| Compound | Symmetry | System | Theory | Remark | net spin moment [μB/atom] | observed |
|---|---|---|---|---|---|---|
| Zr$_4$VWN$_6$ | C2/m, no. 12 | - | HISS | not the ground state | 0.22 | - |
| Ba3FeBi2O9 | P-3m1 | +6.75% shear strain between [11-20] and [1-100] | r²SCAN+rVV10 | - | 0.30 | - |
| MgNbCo$_2$ | P4/mmm, no. 123 | - | AM05 | - | 0.13 | - |
| Sr$_2$MnO$_2$Cl$_2$ | I4/mmm, no. 139 | - | PBEsol+SOC | - | 0.66 | - |
| Zr2CrMn2Fe | C2/m | - | r²SCAN+rVV10 | doubtful | 0.65 | - |
| MnPd$_2$O$_6$ | P$\bar{3}$1m, no. 162 | - | LDA (VWN) | - | 0.33 | - |
| ScCo$_2$Sn | Fm$\bar{3}$m, no. 225 | pressurized to 20 GPa | OFR2 | - | 0.26 | ScCo2Sn (Fm-3m) at ambient pressure: saturation moment per atom = 0.255 μB (at 4.2 or 5 K) |
| NaOsO$_3$ | R$\bar{3}$c, no. 167 | - | r²SCAN | - | 0.00 | - |